Calculated properties

With binary-encounter-Bethe (BEB) theory on Hartree-Fock orbitals with an ωB97M-V threshold, we obtain for gaseous MnI(CO)3 (name: tricarbonyliodomanganese) (remark: not checked against measurements; its ionization threshold is unsure; a ground state's spin is unsure) a total ionisation cross section σ<sub>ion</sub> for 10 eV electrons of 0.228 Å² and a total ionisation cross section σ<sub>ion</sub> for 12 eV electrons of 1.48 Å².
With binary-encounter-Bethe (BEB) theory on G0W0 levels//ωB97X-D3(BJ), we obtain for gaseous Ru(PF3)5 (name: pentakis(trifluorophosphine)ruthenium) (remark: not checked against measurements) a total ionisation cross section σ<sub>ion</sub> for 10 eV electrons of 0.231 Å², a total ionisation cross section σ<sub>ion</sub> for 12 eV electrons of 0.844 Å², a total ionisation cross section σ<sub>ion</sub> for 15 eV electrons of 2.18 Å², a total ionisation cross section σ<sub>ion</sub> for 20 eV electrons of 6.29 Å², a total ionisation cross section σ<sub>ion</sub> for 30 eV electrons of 16.7 Å² and a total ionisation cross section σ<sub>ion</sub> for 50 eV electrons of 27.7 Å².
With binary-encounter-Bethe (BEB) theory on G0W0 levels//ωB97X-D3(BJ), we obtain for gaseous Mg(SiMe3)Cl (name: chloro(trimethylsilyl)magnesium) (remark: not checked against measurements) a total ionisation cross section σ<sub>ion</sub> for 10 eV electrons of 0.339 Å², a total ionisation cross section σ<sub>ion</sub> for 12 eV electrons of 1.32 Å², a total ionisation cross section σ<sub>ion</sub> for 15 eV electrons of 4.00 Å², a total ionisation cross section σ<sub>ion</sub> for 20 eV electrons of 9.07 Å², a total ionisation cross section σ<sub>ion</sub> for 30 eV electrons of 15.4 Å² and a total ionisation cross section σ<sub>ion</sub> for 50 eV electrons of 19.7 Å².
With binary-encounter-Bethe (BEB) theory on G0W0 levels//ωB97X-D3(BJ), we obtain for gaseous AlF (name: aluminium monofluoride) (remark: not checked against measurements) a total ionisation cross section σ<sub>ion</sub> for 10 eV electrons of 0.0639 Å², a total ionisation cross section σ<sub>ion</sub> for 12 eV electrons of 0.495 Å², a total ionisation cross section σ<sub>ion</sub> for 15 eV electrons of 1.07 Å², a total ionisation cross section σ<sub>ion</sub> for 20 eV electrons of 2.09 Å², a total ionisation cross section σ<sub>ion</sub> for 30 eV electrons of 3.32 Å² and a total ionisation cross section σ<sub>ion</sub> for 50 eV electrons of 4.16 Å².
With binary-encounter-Bethe (BEB) theory on G0W0 levels//ωB97X-D3(BJ), we obtain for gaseous ZnH(OEt) (name: ethoxohydridozinc) (remark: not checked against measurements) a total ionisation cross section σ<sub>ion</sub> for 10 eV electrons of 0.0170 Å², a total ionisation cross section σ<sub>ion</sub> for 12 eV electrons of 0.356 Å², a total ionisation cross section σ<sub>ion</sub> for 15 eV electrons of 1.35 Å², a total ionisation cross section σ<sub>ion</sub> for 20 eV electrons of 3.52 Å², a total ionisation cross section σ<sub>ion</sub> for 30 eV electrons of 6.85 Å² and a total ionisation cross section σ<sub>ion</sub> for 50 eV electrons of 9.86 Å².
Calculations on gaseous CoI(CO)2 (name: dicarbonyliodocobalt) with binary-encounter-Bethe (BEB) theory on G0W0 levels//ωB97X-D3(BJ) (remark: not checked against measurements) yield a total ionisation cross section σ<sub>ion</sub> for 10 eV electrons of 0.558 Å², a total ionisation cross section σ<sub>ion</sub> for 12 eV electrons of 1.76 Å², a total ionisation cross section σ<sub>ion</sub> for 15 eV electrons of 3.46 Å², a total ionisation cross section σ<sub>ion</sub> for 20 eV electrons of 5.99 Å², a total ionisation cross section σ<sub>ion</sub> for 30 eV electrons of 10.2 Å² and a total ionisation cross section σ<sub>ion</sub> for 50 eV electrons of 13.7 Å².
Calculations on gaseous Hf(SiH3)Cl3 (name: trichloro(silyl)hafnium) with binary-encounter-Bethe (BEB) theory on G0W0 levels//ωB97X-D3(BJ) (remark: not checked against measurements) yield a total ionisation cross section σ<sub>ion</sub> for 10 eV electrons of 0.0336 Å², a total ionisation cross section σ<sub>ion</sub> for 12 eV electrons of 0.411 Å², a total ionisation cross section σ<sub>ion</sub> for 15 eV electrons of 2.96 Å², a total ionisation cross section σ<sub>ion</sub> for 20 eV electrons of 7.94 Å², a total ionisation cross section σ<sub>ion</sub> for 30 eV electrons of 14.1 Å² and a total ionisation cross section σ<sub>ion</sub> for 50 eV electrons of 18.4 Å².
With binary-encounter-Bethe (BEB) theory on G0W0 levels//ωB97X-D3(BJ), we obtain for gaseous AlMe2(CH2SiMe3) (name: dimethyl(trimethylsilylmethyl)aluminium) (remark: not checked against measurements) a total ionisation cross section σ<sub>ion</sub> for 10 eV electrons of 0.105 Å², a total ionisation cross section σ<sub>ion</sub> for 12 eV electrons of 1.09 Å², a total ionisation cross section σ<sub>ion</sub> for 15 eV electrons of 3.96 Å², a total ionisation cross section σ<sub>ion</sub> for 20 eV electrons of 10.5 Å², a total ionisation cross section σ<sub>ion</sub> for 30 eV electrons of 19.2 Å² and a total ionisation cross section σ<sub>ion</sub> for 50 eV electrons of 25.4 Å².
Calculations on gaseous Sn(OH)(acac) (name: (acetylacetonato)(hydroxo)tin) with binary-encounter-Bethe (BEB) theory on Hartree-Fock orbitals with an ωB97M-V threshold (remark: not checked against measurements) yield a total ionisation cross section σ<sub>ion</sub> for 10 eV electrons of 0.293 Å².
With binary-encounter-Bethe (BEB) theory on G0W0 levels//ωB97X-D3(BJ), we obtain for gaseous Ru(allyl)Br(CO) (name: (allyl)bromo(carbonyl)ruthenium) (remark: not checked against measurements) a total ionisation cross section σ<sub>ion</sub> for 10 eV electrons of 0.449 Å², a total ionisation cross section σ<sub>ion</sub> for 12 eV electrons of 1.84 Å², a total ionisation cross section σ<sub>ion</sub> for 15 eV electrons of 4.40 Å², a total ionisation cross section σ<sub>ion</sub> for 20 eV electrons of 8.88 Å², a total ionisation cross section σ<sub>ion</sub> for 30 eV electrons of 15.2 Å² and a total ionisation cross section σ<sub>ion</sub> for 50 eV electrons of 20.3 Å².
Calculations on gaseous Ti(OMe)4(OMe2) (name: (dimethyl ether)tetramethoxotitanium) with binary-encounter-Bethe (BEB) theory on Hartree-Fock orbitals with an ωB97M-V threshold (remark: not checked against measurements) yield a total ionisation cross section σ<sub>ion</sub> for 10 eV electrons of 0.0751 Å², a total ionisation cross section σ<sub>ion</sub> for 12 eV electrons of 0.397 Å², a total ionisation cross section σ<sub>ion</sub> for 15 eV electrons of 2.28 Å², a total ionisation cross section σ<sub>ion</sub> for 20 eV electrons of 7.39 Å², a total ionisation cross section σ<sub>ion</sub> for 30 eV electrons of 16.2 Å² and a total ionisation cross section σ<sub>ion</sub> for 50 eV electrons of 24.5 Å².
Calculations on gaseous SiCpH3 (name: (cyclopentadienyl)silane) with binary-encounter-Bethe (BEB) theory on G0W0 levels//ωB97X-D3(BJ) (remark: not checked against measurements) yield a total ionisation cross section σ<sub>ion</sub> for 10 eV electrons of 0.269 Å², a total ionisation cross section σ<sub>ion</sub> for 12 eV electrons of 0.918 Å², a total ionisation cross section σ<sub>ion</sub> for 15 eV electrons of 2.90 Å², a total ionisation cross section σ<sub>ion</sub> for 20 eV electrons of 6.67 Å², a total ionisation cross section σ<sub>ion</sub> for 30 eV electrons of 12.1 Å² and a total ionisation cross section σ<sub>ion</sub> for 50 eV electrons of 16.1 Å².
Calculations on gaseous ZnH(OtBu) (name: (tert-butoxo)hydridozinc) with binary-encounter-Bethe (BEB) theory on G0W0 levels//ωB97X-D3(BJ) (remark: not checked against measurements) yield a total ionisation cross section σ<sub>ion</sub> for 10 eV electrons of 0.0343 Å², a total ionisation cross section σ<sub>ion</sub> for 12 eV electrons of 0.414 Å², a total ionisation cross section σ<sub>ion</sub> for 15 eV electrons of 1.96 Å², a total ionisation cross section σ<sub>ion</sub> for 20 eV electrons of 5.46 Å², a total ionisation cross section σ<sub>ion</sub> for 30 eV electrons of 10.6 Å² and a total ionisation cross section σ<sub>ion</sub> for 50 eV electrons of 15.2 Å².
Calculations on gaseous Fe(OH)2 (name: dihydroxoiron) with binary-encounter-Bethe (BEB) theory on Hartree-Fock orbitals with an ωB97M-V threshold (remark: not checked against measurements) yield a total ionisation cross section σ<sub>ion</sub> for 10 eV electrons of 0.00940 Å², a total ionisation cross section σ<sub>ion</sub> for 12 eV electrons of 0.0517 Å², a total ionisation cross section σ<sub>ion</sub> for 15 eV electrons of 0.610 Å² and a total ionisation cross section σ<sub>ion</sub> for 20 eV electrons of 1.85 Å².
With binary-encounter-Bethe (BEB) theory on G0W0 levels//ωB97X-D3(BJ), we obtain for gaseous MoOBr (name: bromooxomolybdenum) (remark: not checked against measurements) a total ionisation cross section σ<sub>ion</sub> for 10 eV electrons of 0.151 Å², a total ionisation cross section σ<sub>ion</sub> for 12 eV electrons of 0.757 Å², a total ionisation cross section σ<sub>ion</sub> for 15 eV electrons of 2.44 Å², a total ionisation cross section σ<sub>ion</sub> for 20 eV electrons of 5.05 Å², a total ionisation cross section σ<sub>ion</sub> for 30 eV electrons of 8.18 Å² and a total ionisation cross section σ<sub>ion</sub> for 50 eV electrons of 10.5 Å².
Calculations on gaseous SnMe3(OCH2CF3) (name: trimethyl(2,2,2-trifluoroethoxo)tin) with binary-encounter-Bethe (BEB) theory on G0W0 levels//ωB97X-D3(BJ) (remark: not checked against measurements) yield a total ionisation cross section σ<sub>ion</sub> for 10 eV electrons of 9.56e-05 Å², a total ionisation cross section σ<sub>ion</sub> for 12 eV electrons of 0.539 Å², a total ionisation cross section σ<sub>ion</sub> for 15 eV electrons of 1.99 Å², a total ionisation cross section σ<sub>ion</sub> for 20 eV electrons of 6.35 Å², a total ionisation cross section σ<sub>ion</sub> for 30 eV electrons of 13.5 Å² and a total ionisation cross section σ<sub>ion</sub> for 50 eV electrons of 20.0 Å².
With binary-encounter-Bethe (BEB) theory on Hartree-Fock orbitals with an ωB97M-V threshold, we obtain for gaseous Sn(OEt)4 (name: tetraethoxotin) (remark: not checked against measurements) a total ionisation cross section σ<sub>ion</sub> for 10 eV electrons of 0.0353 Å², a total ionisation cross section σ<sub>ion</sub> for 12 eV electrons of 0.469 Å², a total ionisation cross section σ<sub>ion</sub> for 15 eV electrons of 2.38 Å², a total ionisation cross section σ<sub>ion</sub> for 20 eV electrons of 8.26 Å², a total ionisation cross section σ<sub>ion</sub> for 30 eV electrons of 18.1 Å² and a total ionisation cross section σ<sub>ion</sub> for 50 eV electrons of 27.1 Å².
With binary-encounter-Bethe (BEB) theory on G0W0 levels//ωB97X-D3(BJ), we obtain for gaseous CpH (name: cyclopentadiene) (remark: not checked against measurements) a total ionisation cross section σ<sub>ion</sub> for 10 eV electrons of 0.261 Å², a total ionisation cross section σ<sub>ion</sub> for 12 eV electrons of 0.752 Å², a total ionisation cross section σ<sub>ion</sub> for 15 eV electrons of 2.04 Å², a total ionisation cross section σ<sub>ion</sub> for 20 eV electrons of 4.68 Å², a total ionisation cross section σ<sub>ion</sub> for 30 eV electrons of 8.65 Å² and a total ionisation cross section σ<sub>ion</sub> for 50 eV electrons of 11.8 Å².
Calculations on gaseous MoFCl (name: chlorofluoromolybdenum) with binary-encounter-Bethe (BEB) theory on G0W0 levels//ωB97X-D3(BJ) (remark: not checked against measurements) yield a total ionisation cross section σ<sub>ion</sub> for 10 eV electrons of 0.132 Å², a total ionisation cross section σ<sub>ion</sub> for 12 eV electrons of 0.611 Å², a total ionisation cross section σ<sub>ion</sub> for 15 eV electrons of 1.96 Å², a total ionisation cross section σ<sub>ion</sub> for 20 eV electrons of 4.31 Å², a total ionisation cross section σ<sub>ion</sub> for 30 eV electrons of 7.26 Å² and a total ionisation cross section σ<sub>ion</sub> for 50 eV electrons of 9.56 Å².
Calculations on gaseous AlMe3(py) (name: trimethyl(pyridine)aluminium) with binary-encounter-Bethe (BEB) theory on G0W0 levels//ωB97X-D3(BJ) (remark: not checked against measurements) yield a total ionisation cross section σ<sub>ion</sub> for 10 eV electrons of 0.373 Å², a total ionisation cross section σ<sub>ion</sub> for 12 eV electrons of 1.45 Å², a total ionisation cross section σ<sub>ion</sub> for 15 eV electrons of 4.63 Å², a total ionisation cross section σ<sub>ion</sub> for 20 eV electrons of 10.6 Å², a total ionisation cross section σ<sub>ion</sub> for 30 eV electrons of 19.1 Å² and a total ionisation cross section σ<sub>ion</sub> for 50 eV electrons of 25.7 Å².
Calculations on gaseous Mg(EtCp)(OH) (name: (ethylcyclopentadienyl)(hydroxo)magnesium) with binary-encounter-Bethe (BEB) theory on Hartree-Fock orbitals with an ωB97M-V threshold (remark: not checked against measurements) yield a total ionisation cross section σ<sub>ion</sub> for 10 eV electrons of 0.530 Å², a total ionisation cross section σ<sub>ion</sub> for 12 eV electrons of 1.36 Å², a total ionisation cross section σ<sub>ion</sub> for 15 eV electrons of 3.11 Å², a total ionisation cross section σ<sub>ion</sub> for 20 eV electrons of 7.20 Å², a total ionisation cross section σ<sub>ion</sub> for 30 eV electrons of 13.4 Å² and a total ionisation cross section σ<sub>ion</sub> for 50 eV electrons of 18.6 Å².
With binary-encounter-Bethe (BEB) theory on G0W0 levels//ωB97X-D3(BJ), we obtain for gaseous Ir(acac)(CO)2 (name: (acetylacetonato)dicarbonyliridium) (remark: not checked against measurements) a total ionisation cross section σ<sub>ion</sub> for 10 eV electrons of 0.643 Å², a total ionisation cross section σ<sub>ion</sub> for 12 eV electrons of 1.99 Å², a total ionisation cross section σ<sub>ion</sub> for 15 eV electrons of 4.34 Å², a total ionisation cross section σ<sub>ion</sub> for 20 eV electrons of 9.94 Å², a total ionisation cross section σ<sub>ion</sub> for 30 eV electrons of 18.6 Å² and a total ionisation cross section σ<sub>ion</sub> for 50 eV electrons of 26.2 Å².
Calculations on gaseous Rh(OH) (name: hydroxorhodium) with binary-encounter-Bethe (BEB) theory on Hartree-Fock orbitals with an ωB97M-V threshold (remark: not checked against measurements) yield a total ionisation cross section σ<sub>ion</sub> for 10 eV electrons of 0.126 Å² and a total ionisation cross section σ<sub>ion</sub> for 12 eV electrons of 0.579 Å².
Calculations on gaseous PMe2(OiPr) (name: isopropoxydimethylphosphine) with binary-encounter-Bethe (BEB) theory on G0W0 levels//ωB97X-D3(BJ) (remark: not checked against measurements) yield a total ionisation cross section σ<sub>ion</sub> for 10 eV electrons of 0.280 Å², a total ionisation cross section σ<sub>ion</sub> for 12 eV electrons of 0.901 Å², a total ionisation cross section σ<sub>ion</sub> for 15 eV electrons of 2.74 Å², a total ionisation cross section σ<sub>ion</sub> for 20 eV electrons of 7.41 Å², a total ionisation cross section σ<sub>ion</sub> for 30 eV electrons of 14.2 Å² and a total ionisation cross section σ<sub>ion</sub> for 50 eV electrons of 19.6 Å².
With binary-encounter-Bethe (BEB) theory on G0W0 levels//ωB97X-D3(BJ), we obtain for gaseous MoHF3 (name: trifluorohydridomolybdenum) (remark: not checked against measurements) a total ionisation cross section σ<sub>ion</sub> for 10 eV electrons of 0.00431 Å², a total ionisation cross section σ<sub>ion</sub> for 12 eV electrons of 0.161 Å², a total ionisation cross section σ<sub>ion</sub> for 15 eV electrons of 0.558 Å², a total ionisation cross section σ<sub>ion</sub> for 20 eV electrons of 2.10 Å², a total ionisation cross section σ<sub>ion</sub> for 30 eV electrons of 4.71 Å² and a total ionisation cross section σ<sub>ion</sub> for 50 eV electrons of 7.21 Å².
With binary-encounter-Bethe (BEB) theory on G0W0 levels//ωB97X-D3(BJ), we obtain for gaseous PF2 (name: phosphorus difluoride) (remark: not checked against measurements) a total ionisation cross section σ<sub>ion</sub> for 10 eV electrons of 0.0627 Å², a total ionisation cross section σ<sub>ion</sub> for 12 eV electrons of 0.222 Å², a total ionisation cross section σ<sub>ion</sub> for 15 eV electrons of 0.507 Å², a total ionisation cross section σ<sub>ion</sub> for 20 eV electrons of 1.30 Å², a total ionisation cross section σ<sub>ion</sub> for 30 eV electrons of 2.92 Å² and a total ionisation cross section σ<sub>ion</sub> for 50 eV electrons of 4.52 Å².
Calculations on gaseous Sc(SiMe3)Cl2 (name: dichloro(trimethylsilyl)scandium) with binary-encounter-Bethe (BEB) theory on G0W0 levels//ωB97X-D3(BJ) (remark: not checked against measurements) yield a total ionisation cross section σ<sub>ion</sub> for 10 eV electrons of 0.374 Å², a total ionisation cross section σ<sub>ion</sub> for 12 eV electrons of 1.11 Å², a total ionisation cross section σ<sub>ion</sub> for 15 eV electrons of 4.33 Å², a total ionisation cross section σ<sub>ion</sub> for 20 eV electrons of 10.4 Å², a total ionisation cross section σ<sub>ion</sub> for 30 eV electrons of 18.1 Å² and a total ionisation cross section σ<sub>ion</sub> for 50 eV electrons of 23.7 Å².
With binary-encounter-Bethe (BEB) theory on G0W0 levels//ωB97X-D3(BJ), we obtain for gaseous GaH2Ph (name: dihydrido(phenyl)gallium) (remark: not checked against measurements) a total ionisation cross section σ<sub>ion</sub> for 10 eV electrons of 0.226 Å², a total ionisation cross section σ<sub>ion</sub> for 12 eV electrons of 1.22 Å², a total ionisation cross section σ<sub>ion</sub> for 15 eV electrons of 3.35 Å², a total ionisation cross section σ<sub>ion</sub> for 20 eV electrons of 7.33 Å², a total ionisation cross section σ<sub>ion</sub> for 30 eV electrons of 12.9 Å² and a total ionisation cross section σ<sub>ion</sub> for 50 eV electrons of 17.3 Å².
With binary-encounter-Bethe (BEB) theory on G0W0 levels//ωB97X-D3(BJ), we obtain for gaseous SiBr(OMe) (name: bromo(methoxo)silicon) (remark: not checked against measurements) a total ionisation cross section σ<sub>ion</sub> for 10 eV electrons of 0.0761 Å², a total ionisation cross section σ<sub>ion</sub> for 12 eV electrons of 0.779 Å², a total ionisation cross section σ<sub>ion</sub> for 15 eV electrons of 2.50 Å², a total ionisation cross section σ<sub>ion</sub> for 20 eV electrons of 5.35 Å², a total ionisation cross section σ<sub>ion</sub> for 30 eV electrons of 9.14 Å² and a total ionisation cross section σ<sub>ion</sub> for 50 eV electrons of 11.9 Å².
With binary-encounter-Bethe (BEB) theory on Hartree-Fock orbitals with an ωB97M-V threshold, we obtain for gaseous TeH(NiPr2) (name: (diisopropylamido)hydridotellurium) (remark: not checked against measurements) a total ionisation cross section σ<sub>ion</sub> for 10 eV electrons of 0.981 Å², a total ionisation cross section σ<sub>ion</sub> for 12 eV electrons of 2.05 Å², a total ionisation cross section σ<sub>ion</sub> for 15 eV electrons of 4.33 Å², a total ionisation cross section σ<sub>ion</sub> for 20 eV electrons of 9.51 Å², a total ionisation cross section σ<sub>ion</sub> for 30 eV electrons of 16.9 Å² and a total ionisation cross section σ<sub>ion</sub> for 50 eV electrons of 22.7 Å².
With binary-encounter-Bethe (BEB) theory on G0W0 levels//ωB97X-D3(BJ), we obtain for gaseous WI5 (name: tungsten pentaiodide) (remark: not checked against measurements) a total ionisation cross section σ<sub>ion</sub> for 10 eV electrons of 1.53 Å², a total ionisation cross section σ<sub>ion</sub> for 12 eV electrons of 5.17 Å², a total ionisation cross section σ<sub>ion</sub> for 15 eV electrons of 12.2 Å², a total ionisation cross section σ<sub>ion</sub> for 20 eV electrons of 20.8 Å², a total ionisation cross section σ<sub>ion</sub> for 30 eV electrons of 30.1 Å² and a total ionisation cross section σ<sub>ion</sub> for 50 eV electrons of 34.6 Å².
Calculations on gaseous MoO2Me (name: methyldioxomolybdenum) with binary-encounter-Bethe (BEB) theory on G0W0 levels//ωB97X-D3(BJ) (remark: not checked against measurements) yield a total ionisation cross section σ<sub>ion</sub> for 10 eV electrons of 0.0752 Å², a total ionisation cross section σ<sub>ion</sub> for 12 eV electrons of 0.349 Å², a total ionisation cross section σ<sub>ion</sub> for 15 eV electrons of 1.42 Å², a total ionisation cross section σ<sub>ion</sub> for 20 eV electrons of 3.92 Å², a total ionisation cross section σ<sub>ion</sub> for 30 eV electrons of 7.29 Å² and a total ionisation cross section σ<sub>ion</sub> for 50 eV electrons of 10.2 Å².